{"compound": "W2Ni6Mg3Zn", "space_group": "I4mm", "method": "DFT-r2SCAN", "ρ [g/cm³]": 9.130, "mean NN distance [Å]": 2.581, "cell parameter a [Å]": 3.831, "c [Å]": 21.27, "average distance from Zn to its 12 nearest neighbors [Å]": 2.614, "average distance from Mg to its 12 nearest neighbors [Å]": 2.655}
{"compound": "SnSiGe4N8", "space_group": "Pm", "method": "DFT-r2SCAN", "ρ [g/cm³]": 5.175, "mean NN distance [Å]": 1.819, "cell parameter a [Å]": 7.994, "b-axis length [Å]": 3.105, "c [Å]": 8.108, "β angle of the conventional unit cell [degrees]": 118.9}
{"compound": "HfInS2", "space_group": "R-3m", "method": "DFT-r2SCAN", "ρ [g/cm³]": 6.044, "mean NN distance [Å]": 2.651, "cell parameter a [Å]": 3.558, "c [Å]": 26.87, "mean S-site bond distance (CN = 3) [Å]": 2.540}
{"compound": "AgLaCu", "space_group": "P4/nmm", "method": "DFT-r2SCAN", "ρ [g/cm³]": 7.573, "mean NN distance [Å]": 2.864, "cell parameter a [Å]": 4.202, "c [Å]": 7.709, "mean Ag-site bond distance (CN = 8) [Å]": 2.871}